First-principles data

Q: What does PBEsol on HSE06 geometries give for the complex formed by La incorporated on the Hf sublattice and Ta incorporated on the Hf sublattice in ordered Hf0.5Zr0.5O2 (Pc) (polar orthorhombic phase, Hf and Zr in alternate (001) planes, charge +1, spin 1/2, about C1 symmetry, nucleus: La with 8 O at 2.29 to 2.96 Å, part of the defect, 2.32 Å from the atom with the most spin) (remark: a lower, rearranged state exists; the isotropic part lacks core polarization)?
A: The ¹³⁹La isotropic hyperfine coupling constant is 65.9 MHz and the ¹³⁹La dipolar hyperfine term A_dip (A∥ = A_iso + 2A_dip) is 51.8 MHz.

Task: estimate the LAK on r²SCAN geometries result for an In atom (bonded to 6 O; 3.67 Å from the defect) at interstitial H (charge +1; as a hydroxyl; nearest metals Zn at 2.2 Å, Zn at 2.6 Å, Ga at 2.7 Å, Ga at 2.8 Å and In at 2.9 Å) in amorphous phase of In-Ga-Zn-O with 1:2:1 cation stoichiometry (remark: such values missed their lab check, which had only other elements; a learned potential made the glass).
Answer: ¹¹⁵In quadrupolar coupling constant C_Q 179 MHz

Q: What does r²SCAN give for the complex formed by a vacant O site and a H interstitial defect in monoclinic hafnium oxide (P2_1/c) (O site type: 3 × Hf at mean 2.08 Å, spin polarization 0 μB at q = +3 and 1 μB at q = +2) (remark: one charge is never the lowest (negative U); the pair isn't bound at some charges; this method missed its lab check)?
A: The charge-state transition level (3+/2+) referenced to the VBM is 2.74 eV and the charge-state transition level (3+/2+) under the CBM is 1.85 eV.

Q: What does LDA give for perovskite KTaO3 ((111) film at +2% biaxial strain, space group Cm, pseudocubic axes a ≤ b ≤ c) (remark: the same calculation in r2SCAN+rVV10 missed its lab check; functionals disagree on how polar it is; the cell is polar, so this may be a frozen ferroelectric's response; r2SCAN+rVV10 missed a lab check of how strain shifts anatase's soft mode; the soft mode is very sensitive to the pseudopotentials)?
A: The soft-mode frequency (E ∥ a) is 34 1/cm, the b-axis soft-mode frequency is 34 1/cm, the soft phonon frequency for polarization along c is 34 1/cm, the ratio of the soft-mode dielectric strength to the ionic permittivity along a is 0.31, the relative contribution of the soft mode to the lattice dielectric constant along b is 0.31 and the fractional soft-mode contribution to ε_ion along c is 0.86.

Task: estimate the RPBE on r²SCAN geometries result for an additional aluminum atom in the amorphous Ru50Ti50 matrix (initially placed in the largest voids and relaxed, averaged over sites) (remark: not checked against measurements; a learned potential made the glass).
Answer: solution energy referenced to bulk Al -0.59 eV and insertion energy at the transition state of the easiest hop, with respect to bulk Al 0.66 eV

Task: estimate the r²SCAN+rVV10 result for fluorinated anatase TiO2(101), with 5.2 terminal F and 5.2 bridging F per nm², after adsorbing 6.9 HF per nm² (1.16 nm² cell) (remark: a rebuilt layer, which a real surface needn't reach).
Answer: highest occupied energy level in the top half of the slab with respect to vacuum -9.32 eV and lowest empty level of the top half of the slab, measured from vacuum -6.46 eV

Task: estimate the ωB97M-V/SMD//B3LYP-D4 result for aqueous-phase Ge(OGeH3)2(OH)-OGeH3 (prior to attack on the bond marked by the dash).
Answer: Ge-O WBO (bond to leaving group) 0.79, intrinsic atomic orbital partial charge on the central germanium atom 1.75 e, IAO partial charge of the leaving oxygen atom -0.94 e, HOMO level -10.648 eV and LUMO energy (may be a diffuse state) 0.566 eV

Task: estimate the rev-vdW-DF2 result for Sc in place of one Si atom 4.1 Å below the Si-terminated NbSi2(10-12) surface.
Answer: Sc z-coordinate relative to the top atoms of the clean slab (positive towards vacuum) -4.04 Å, shift of Sc from its lattice site 0.11 Å, nearest Sc–Si separation 2.69 Å, nearest Sc–Nb separation 2.80 Å, Bader charge of the scandium atom 1.24 e and maximum displacement of the host atoms 0.32 Å

Task: estimate the r²SCAN result for an O atom (bonded to 1 In and 3 Ga; 3.34 Å from the defect) at an O vacancy (charge +2; the missing O was bonded to 3 In; nearest metals In at 1.8 Å, In at 2.1 Å, In at 2.5 Å, In at 3.3 Å and Ga at 3.3 Å) in amorphous In-Ga oxide (In:Ga = 2:1) (remark: not checked against measurements; a learned potential made the glass; includes a lasting rearrangement of the glass; without the cell's charged background, about 0.2 eV higher per unit of positive charge; with the core hole its sign may differ).
Answer: initial-state O 1s binding energy relative to the average for oxygen in the defect-free film 1.01 eV and initial-state ΔBE(O 1s) vs. the same atom without the defect -0.18 eV

Q: What does DD-r²SCAN give for Cu on Ti's site in tetragonal SrTiO3 (I4/mcm) (net spin 1 μB at charge +2 and 0 μB at charge +1) (remark: depends on the cell's size; the host itself traps this carrier about as well; may include a distortion of the host itself)?
A: The charge-state transition level (2+/1+) referenced to the VBM is 0.65 eV and the charge-state transition level (2+/1+) under the CBM is 3.10 eV.

Task: estimate the r²SCAN result for MgAl2O4 (magnesium aluminate) (Fd-3m) (spinel lattice, [1-10] shear in the (111) plane, with all other stresses relaxed) (remark: past the first instability in r2SCAN).
Answer: true stress in shear at 45.5% strain 17.9 GPa

Q: What does transition-state theory with Eckart tunneling on ωB97M-V//ωB97X-D3(BJ) give for the protolytic cleavage of a ligand from In(CH3)3 by CH3CH(CH3)OH yielding In(CH3CH(CH3)O)(CH3)2 and CH4 in the gas phase (remark: this method missed its lab check on rates)?
A: The log10 of the fraction of collisions leading to reaction at 100 °C (high-pressure limit) is -10.2, the log10 of the fraction of collisions leading to reaction at 200 °C (high-pressure limit) is -9.5, the log10 of the fraction of collisions leading to reaction at 300 °C (high-pressure limit) is -8.9 and the log10 of the fraction of collisions leading to reaction at 400 °C (high-pressure limit) is -8.5.

Q: What does RPBE//rev-vdW-DF2 give for the reaction Ru(Me-amd)2(CO)2* → Ru(Me-amd)(CO)2* + Me-amd* on Ru(0001) precovered with 10.1 H per nm² (1.59 nm² cell, Me-amd: N,N'-dimethylacetamidinate) (remark: the search may have missed a lower arrangement of the layer; the reactant is unbound in this method, so this means little)?
A: The Ea from the adsorbed reactant is 0.13 eV.

Q: What does r²SCAN ΔSCF on r²SCAN+rVV10 geometries give for a C atom (bonded to 2 H, N and C; C-N 1.47 Å, C-C 1.52 Å; one of 2 alike) of intact adsorbed SiH2(NEt2)2 on pristine (010) facet of Pnma NiSi (smallest lattice constant b) (adsorption density 0.44 nm⁻²) (remark: its lab check passed, but had no case like this; the thin slab distorts; the surface is metastable, as it has a lower form; a charge-transfer final state, so the main line may lie higher)?
A: The EB(C 1s) (EF = 0, calibrated to one experimental line) is 286.18 eV.

Q: What does optB88-vdW//rev-vdW-DF2 give for CF2C(O)O* dissociation to CFC(O)O* + F* at the (100) surface of iridium (remark: not checked against measurements)?
A: The reaction energy with each species adsorbed separately is -0.62 eV.

Q: What does ωB97X-D3(BJ) give for gaseous Re(CH3N(CH3)NH)F5?
A: The electric dipole magnitude is 8.50 D.